GGA-PBEsol run on β-MoB2 (R-3m), neutral Mo vacancy, 24-atom cell, Mo-rich finished: defect formation energy = 3.75 eV
optB88-vdW run on ZnTiSb2 (R3m, No. 160), two-dimensional structure, number of layers: 2 (remark: doubtful) finished: electron affinity = 4.46 eV
LDA run on Ga4Al3As7 (R3m), Sn substituting for Al (site 2 of 3), 1 in 9 (remark: doubtful) finished: net spin moment of the cell = 0.000 μB, largest spin moment on one atom = 0.000 μB
r²SCAN run on (1 1 0) cubic scandium nitride surface, 9.6 Å thick film finished: ionization energy = 3.55 eV
MACE-MPA-0 (machine-learned potential) run on titanium monosilicide (TiSi) (Cmmm, No. 65), Hf substituting for Ti, on 1 of 16 sublattice sites finished: substitution energy = 0.35 eV
EAM (force field) run on (0001) Cu4Al surface (R-3m, No. 166), 10.4 Å thick film finished: surface energy = 1.14 J/m2
r²SCAN run on copper chromium disulfide (CuCrS2) (R3m, No. 160), neutral Cu monovacancy, supercell of 28 atoms (remark: doubtful: the moment doesn't fit the electron count, so bands are partly filled on this k-mesh) finished: net spin moment of the cell = 20.15 μB, largest spin moment on one atom = 2.811 μB
r²SCAN run on CrTiHfN3 (Imm2) finished: density of states within about 0.4 eV of the Fermi level = 0.326 states/eV per atom, spin polarisation near the Fermi level = -16.38 %, largest spin moment on one atom = 2.790 μB
HSE06 run on Sb2Se2Te (R-3m, No. 166), two-dimensional structure, number of layers: 2 finished: electron affinity = 4.63 eV
GGA-PBE run on (1 1 0) ordered PbSe0.8Te0.2 surface (C2/m, No. 12), 8.2 Å thick film finished: ionization energy = 4.64 eV
r2SCAN+rVV10 run on W3Mo2Si10 (Fmmm), (001) surface, 11.3 Å film finished: work function = 4.22 eV
HSE06 run on (0001) trigonal tellurium surface, 9.9 Å thick film finished: work function = 4.68 eV; vs expt.: Te (P3121): work function = 4.8 eV (approximate value)
PW91 run on (1 0 0) ε-tricopper antimonide surface, 6.4 Å thick film finished: work function = 4.38 eV
r²SCAN run on (0 0 1) CsBaI3 surface (Pnma, No. 62), 10.1 Å thick film finished: electron affinity = 1.61 eV
GGA-PBE run on ZrTiN2 (R-3m), neutral N vacancy (next to 6 Zr), 32-atom cell, from the pure elements (remark: doubtful: it includes the strain energy of another functional's geometry) finished: defect formation energy = 3.42 eV
GGA-PBE run on ordered W0.25Mo0.75S2 (Pmm2, No. 25), neutral S monovacancy (site 4 of 4), supercell of 24 atoms finished: computed widest gap near the Fermi level = 0.213 eV, computed gap between filled and empty levels = 0.213 eV
GGA-PBE run on (1 0 0) orthorhombic bismuth(III) selenide surface, 17.5 Å thick film finished: electron affinity = 4.40 eV
Stillinger-Weber (force field) run on Cd3ZnTe3S (R3m) finished: transverse speed of sound in a polycrystal = 2.012 km/s, elastic Debye temperature = 215.3 K
GGA-PBE run on silver (Ag) (Im-3m, No. 229) finished: elastic constant C11 = 84.63 GPa, elastic constant C12 = 93.40 GPa, elastic constant C44 = 54.41 GPa
SevenNet-l3i5 (machine-learned potential) run on L1₂-ordered AgPt3 finished: shear modulus (Hill average) = 50.08 GPa, Young's modulus (Hill average) = 138.5 GPa, energy of mixing from Ag and Pt in the Fm-3m structure = 31.46 meV/atom, Poisson's ratio (Hill average) = 0.382, longitudinal speed of sound in a polycrystal = 3.836 km/s, transverse speed of sound in a polycrystal = 1.674 km/s
r2SCAN+rVV10 run on TaW3C4 (Pmm2, No. 25), Se substituting for C (next to 2 Ta and 4 W), on 1 of 16 sublattice sites (remark: doubtful: it includes the strain energy of another functional's geometry) finished: substitution energy = 2.04 eV
r²SCAN run on GdRuPdSi2 (I-4m2), neutral Si-on-Pd antisite, 25-atom cell finished: density of states within about 0.4 eV of the Fermi level = 0.462 states/eV per atom, spin polarisation near the Fermi level = -1.49 %, net spin moment of the cell = 36.05 μB, largest spin moment on one atom = 7.081 μB
GGA-PBEsol run on Sr3SnHf2O9 (Cmmm, No. 65) finished: energy of formation = -3.10 eV/atom
r²SCAN run on bromargyrite (silver bromide), (0 0 1) facet, 11.7 Å thick film finished: ionization energy = 5.78 eV; vs expt.: AgBr (Fm-3m): ionisation energy = 6 eV (p-type)